Computed values

Task: estimate the r²SCAN+D3(BJ)-ATM result for Ca4ClF3At4 in I-42m, no. 121.
Answer: formation energy per atom -2.83 eV atom⁻¹

Task: estimate the LDA result for Cs3RbCl4 in Cmmm (remark: doubtful).
Answer: m_h* (harmonic average over directions) 1.900 m_0

Task: estimate the PBEsol result for Zr2TiAu in P4/mmm (-1.6% biaxial strain in the (100) plane).
Answer: density of states N(E) averaged over approximately E_F ± 0.2 eV 0.856 states/eV per atom, mean magnitude of the group velocity on the Fermi surface 2.673 10⁵ m/s, energy relative to the unstrained structure 5.684 meV per atom and direction-averaged in-plane stress σ_ip (positive for tension) -2.990 GPa

Q: What does r2SCAN give for Cu4CdZnO6 in Pmm2, no. 25?
A: The formation energy per atom is -0.89 eV atom⁻¹.